Calculated properties

gas-phase reaction SiCl3(NHtBu) → SiCl3(NH2) + Me2C=CH2; CCSD(T)//PBE0-D3(BJ) (remark: not checked against measurements); reaction enthalpy at 298 K: 66.6 kJ/mol
gas-phase reaction Zr(N(CH3)2)3Cp → ZrH(N(CH3)2)2Cp + CH3NCH2; ωB97M-V//PBE0-D3(BJ) (remark: this method missed its lab check on main-group barriers; the saddle lies below the separated products); activation enthalpy at 298 K (one step): 174.1 kJ/mol
non-crystalline InGaZnO4 formed by cooling at 270 kelvin per picosecond, In atom (bonded to 5 O; 2.80 Å from the defect) at interstitial H (charge -1; as H on metal; nearest metals In at 1.8 Å, In at 2.8 Å, Zn at 3.1 Å, Ga at 3.1 Å and Zn at 3.3 Å); r2SCAN (remark: such values missed their lab check, which had only other elements; a learned potential made the glass; usually not the lowest form at this charge); quadrupole coupling C_Q of ¹¹⁵In: -312 MHz; field-gradient asymmetry η: 0.18
LuNiB4 in Pbam, #55, r2SCAN cell and atomic positions, with b > a > c; r2SCAN with spin–orbit coupling + Boltzmann transport with a constant mean free path (remark: the same calculation in r2SCAN missed its lab check; the mean Hall coefficient's sign depends on the scattering that is assumed; so anisotropic that a polycrystal's value can lie far from the mean); ordinary weak-field Hall coefficient at 295 K (negative if electron-like) (field along a): -3.20 ×10⁻¹⁰ m³/C; ordinary weak-field Hall coefficient at 295 K (negative if electron-like) (field along b): -3.23 ×10⁻¹⁰ m³/C; ordinary weak-field Hall coefficient at 295 K (negative if electron-like) (field along c): 4.16 ×10⁻¹⁰ m³/C; ordinary weak-field Hall coefficient at 295 K (negative if electron-like) (averaged over directions): -0.755 ×10⁻¹⁰ m³/C
C in Fd-3m, Se on C's site; HSE06; zero phonon line (hole capture at charge +1): 2.88 eV; relaxation energy (hole capture at charge +1): 0.68 eV; mean phonon energy (hole capture at charge +1): 92 meV; lower bound on the Huang Rhys factor (hole capture at charge +1): 7.4; classical barrier to nonradiative capture (hole capture at charge +1): 1.79 eV; emission peak if radiative (hole capture at charge +1): 2.20 eV
H-covered Si(100)-p(2×1) with all dimers doubly occupied (one H per dimer Si), Hf atom (in C12H30HfN3; bonded to 3 N, and to Si of the surface) of the adsorbed product of the step Si-H* + Hf(NEt2)4 → Si-Hf(NEt2)3* + HNEt2, adsorbate coverage of 0.85 per nm²; r2SCAN on r2SCAN+rVV10 geometries (remark: the product may have lower forms); Bader charge of Hf (ground state): 2.16 e; Bader charge of Hf (with the core hole, counting its charge): 2.00 e; adsorbate's gain of Bader electrons with the core hole (which overstates the charge transfer): 0.43
bare W(110), methoxo(methyl)bis(methylcyclopentadienyl)hafnium adsorbed on a full inhibitor layer of butylphosphonic acid (bound by BuPO3H2 → PC4H10O3* + ½ H2; 5.4 per nm²), less one molecule per cell,, 1.48 nm² cell, gas at 10 Pa; transition-state theory on rev-vdW-DF2//r2SCAN+rVV10 (remark: not checked against measurements; the reference layer relaxed to a lower form; with estimated vibrations); log10 of the equilibrium fractional coverage by the intact molecule, ignoring reactions (250 °C): -10.2
GaN, Ge_Ga–Li_Ga pair, charge -1, Cs symmetry, local vibrational mode: the 6th highest of 8, in a phonon gap; r2SCAN (remark: its lab check passed, but had no case like this); isotope shift of the harmonic wavenumber (⁶Li in place of ⁷Li at the defect's Li): 8.3 cm-1
perovskite-type SrTiO3 in which scandium replaces 1 of the titanium atoms and fluorine replaces 1 of the oxygen atoms in 4 formula units, most stable configuration found, fully relaxed, Pm symmetry, pseudocubic a ≤ b ≤ c, clamped single-domain values at 0 K; LDA (remark: the same calculation in r2SCAN+rVV10 missed its lab check; functionals disagree on how polar it is; the cell is polar, so this may be a frozen ferroelectric's response; omits the quantum motion that keeps real SrTiO3 non-polar); lowest principal static permittivity: 106; middle principal static permittivity: 124; highest principal static permittivity: 790
amorphous MoO3 with 4.1 OH/nm² (model of the native oxide on Mo), reaction [C2H3O2]* + Hf(NMe2)4 → NMe2* + [C2H3O2]Hf(NMe2)3* (Hf(NMe2)4 = tetrakis(dimethylamido)hafnium) at a full inhibitor layer of acetic acid (bound by AcOH + OH* → C2H3O2* + H2O; 4.1 per nm²), less one molecule per cell,, 1.46 nm² slab cell, gas phase at 10 Pa; transition-state theory on rev-vdW-DF2//r2SCAN+rVV10 (remark: not checked against measurements; from a constrained structure, not a true saddle; its electronic state is in doubt; one patch of a glass that a learned potential made; the reference layer relaxed to a lower form; with estimated vibrations); log10 of the rate constant of the reaction from the adsorbed state in s⁻¹ (250 °C): 10.7
HCOOH + F → HCOO + HF reaction with all species adsorbed on Rh(111); r2SCAN+rVV10//rev-vdW-DF2 (remark: not checked against measurements; the slab's lower magnetic state isn't used); reaction energy (each species adsorbed separately): -0.32 eV
quartz (SiO2) in P3221, #154, Be_Si defect, charge -1, spin 1/2, about C1 symmetry, nucleus: Si with 4 O at 1.61 to 1.62 Å, 1.61 Å from the atom with the most spin; HSE06; net spin on the atom (in its Voronoi cell): 0.002 electrons; net s spin on the atom (in its PAW sphere): -0.002 electrons; net p spin on the atom (in its PAW sphere): -0.003 electrons; net d spin on the atom (in its PAW sphere): 0.005 electrons
CdZrO3 crystallizing in the ilmenite structure type, at equilibrium lattice parameters; LDA (remark: not checked against measurements; the ilmenite-type cell's phonons weren't tested); energy relative to the perovskite phase: -8.7 meV per formula unit
one Br atom on free-standing monolayer h-BN with a divacancy, at the transition state for passing through; r2SCAN+rVV10 (remark: bonds of the sheet break open); distance from the sheet's mid-plane: 0.01 Å; Bader charge of Br: -0.44 e; magnetic moment in the PAW sphere of Br: 0.12 μB; shortest distance from the guest Br to the sheet's B: 1.95 Å; largest displacement of an atom of the sheet: 0.81 Å; deformation energy of the sheet: 1.64 eV
gaseous MoCl4I, name: tetrachloroiodomolybdenum; PBE0-D3(BJ)//ωB97X-D3(BJ) (remark: not checked against measurements; probably a little low, as the bonds to iodine come out too short); vertical electron affinity: 3.70 eV; anion vertical detachment energy: 4.16 eV
NiCp(NO) adsorbed on Ni-terminated δ-Ni2Si(100) (axes b < a < c); detailed balance with unit sticking on rev-vdW-DF2 (remark: this method missed its lab check on binding energies); log10 of the desorption rate constant in s⁻¹ (200 °C): -13.4; log10 of the desorption rate constant in s⁻¹ (300 °C): -8.0; log10 of the desorption rate constant in s⁻¹ (400 °C): -4.2
the gas-phase ion-pair formation e⁻ + W(NtBu)(NMe2) → W(NMe2)⁻ + NtBu⁺ (rearranged) + e⁻; B2GP-PLYP-D3(BJ)//ωB97X-D3(BJ) (remark: not checked against measurements; a ground state's spin is unsure); thermochemical threshold energy at 0 K: 11.30 eV
reaction intermediate of NbF5 + AlH(CH3)2 → NbHF4 + Al(CH3)2F (ligand exchange, gas phase), spin singlet, original and newly formed bonds coexisting; r2SCAN-D4//ωB97X-D3(BJ) (remark: not checked against measurements); enthalpy at 298 K relative to the separated reactants: -136.1 kJ/mol
a shorted capacitor of tetragonal (P4mm) PbZr0.5Ti0.5O3 (001) between Ag(001) electrodes, 17 cation planes thick, ending in (Zr,Ti)O2, ordered alloy, fcc Ag strained to fit the film, abrupt single-domain model; r2SCAN+rVV10 (remark: the same calculation in HSE06 missed its lab check; sensitive to the k-mesh; a band edge is near the Fermi level in r2SCAN+rVV10, so carriers may spill into the film); electron barrier (interface that the polarization points away from): 1.83 eV; electron barrier (interface that the polarization points toward): 0.24 eV; hole barrier (interface that the polarization points away from): 0.99 eV; hole barrier (interface that the polarization points toward): 2.58 eV
formation of the SiHFI⁺/F⁻ ion pair in electron collisions with free SiHF2I molecules; B2GP-PLYP-D3(BJ)//ωB97X-D3(BJ) (remark: not checked against measurements); thermochemical threshold energy at 0 K: 10.93 eV
tetragonal ZrO2, W_Zr defect, using elemental reference phases for the atomic chemical potentials; HSE06 (remark: a hybrid suits this metal reservoir poorly; not checked against measurements); formation energy with Fermi level in mid gap: 4.55 eV; most stable charge with Fermi level in mid gap: 2 e; formation energy with Fermi level at valence band top (charge +2): -1.19 eV; formation energy with Fermi level at valence band top (charge +1): 2.31 eV; formation energy with Fermi level at valence band top (charge 0): 6.25 eV; formation energy with Fermi level at valence band top (charge -4): 26.50 eV
short-circuited TiN(111)/ZrO2(001)/TiN(111) capacitor with a polar Pca2_1 film and Ti-terminated electrodes, 8 cation layers, rock-salt TiN strained to match the film, abrupt interfaces, single domain, polarization referenced to cubic fluorite; TASK on r2SCAN+rVV10 geometries (remark: not checked against measurements; a band edge is near the Fermi level in r2SCAN+rVV10, so carriers may spill into the film); out-of-plane electric field in the film (negative if it opposes the polarization): -4.8 MV/cm
gaseous Sn(tBu)(NMe2), name: (tert-butyl)(dimethylamido)tin; binary-encounter-Bethe (BEB) theory on Hartree-Fock orbitals with an ωB97M-V threshold (remark: not checked against measurements); peak total electron-impact ionization cross section: 22.9 Å²; electron energy at the peak of the ionization cross section: 70 eV
Rh_2 cluster on monolayer WS2, energetically best mounded or standing shape; r2SCAN+rVV10; shortest Rh-Rh distance within the cluster: 2.40 Å; shortest distance to a surface S atom: 2.26 Å; net Bader charge on the cluster: 0.24 e; net Hirshfeld spin moment on the cluster: 3.4 μB; adhesion energy against the free cluster frozen in this shape (positive if bound): 2.23 eV
bare monoclinic WO3(001), etch step HCl(g) → Cl (on 1 W) + H (on 1 O) (HCl splitting its H-Cl bond, starting over W and O), 1.08 nm² cell; r2SCAN+rVV10 (remark: not checked against measurements); activation barrier (from the adsorbed state): 0.02 eV; transition-state energy (relative to the separated reactants): -0.63 eV; reverse barrier: 0.06 eV; overall barrier (largest rise from any state to a later one): 0.02 eV
a single Cu adatom on TiN(111), with a full layer of NH in the places of the next N; rev-vdW-DF2 (remark: the same calculation in r2SCAN+rVV10 missed its lab check on barriers; an idealized termination); hopping diffusion barrier in the easiest direction: 0.634 eV
amorphous In-Ga-Zn oxide (In:Ga:Zn = 2:2:1), O atom (bonded to 1 In, 1 Ga and 2 Zn; 3.39 Å from the defect) at interstitial H (charge +1; as a hydroxyl; nearest metals Ga at 2.3 Å, Ga at 2.4 Å, Ga at 2.6 Å, Zn at 2.7 Å and In at 2.7 Å); HSE06 on r2SCAN geometries (remark: such values missed their lab check; a learned potential made the glass); quadrupole coupling C_Q of ¹⁷O: -3.01 MHz
gas-phase dissociation CH2FCF3⁻ (much stretched) → CF3CHF + H⁻, parent molecule: 1,1,1,2-tetrafluoroethane; ωB97M-V//ωB97X-D3(BJ) (remark: not checked against measurements; the ion is at best metastable); dissociation energy at 0 K: 2.96 eV
amorphous Al2O3 with 7.2 OH/nm², reaction [C2H2N3]H* + MoCl5 → [C2H2N3]MoCl4* + HCl at a full inhibitor layer of 1,2,4-triazole (bound by triazole + OH* → C2H2N3* + H2O; 2.7 per nm²), less one molecule per cell,, surface cell area 1.11 nm²; r2SCAN+rVV10 (remark: not checked against measurements; one patch of a glass that a learned potential made; the slab has a lower form); reaction energy (from the separated reactants to the separated products): 1.08 eV
h-BN-like GaN with 25% Yb substitution on the cation sublattice, layers constrained to be planar, zero pressure, one Ga36Yb12N48 SQS; HSE06 on r2SCAN+rVV10 geometries (remark: not checked against measurements); energy relative to the wurtzite phase: 307.7 meV per formula unit
S solute atom in the Σ9 (221)/[1-10] symmetric tilt GB of face-centred cubic Ag, solute coverage of one atom per 0.76 nm²; r2SCAN (remark: only its sign was checked against measurements); Rice-Wang change in the work of separation per solute atom (negative if embrittling) (solute left where the cleavage finds it): -0.74 eV; change in the work of separation per area (solute left where the cleavage finds it): -0.16 J/m²
Ag in place of one Al atom 4.7 Å below the Al-terminated θ-CuAl2(001) surface; rev-vdW-DF2 (remark: this method missed its lab check on pure metals); substitution energy (Ag taken from solid Ag, Al returned to solid Al): 0.39 eV